According to PET-OMat-S (machine-learned potential), the scandium indium gallium nitride Sc4InGaN6 (No. 10) has a lowest zone-center optical phonon frequency (negative if imaginary) of 78.96 cm-1.
At the SOGGA level, FeCoS2 (P-4m2) shows a calculated band gap of 0.00 eV.
At the MACE-MPA-0 (machine-learned potential) level, Sn2SiGeSe6 (No. 146) shows an atomic volume of 25.5 Å^3/atom.
At the r²SCAN level, Na2AgAuSe2 (P-6m2) (remark: without LO-TO splitting) shows a maximum zone-center phonon frequency (no LO-TO splitting) of 185 cm-1.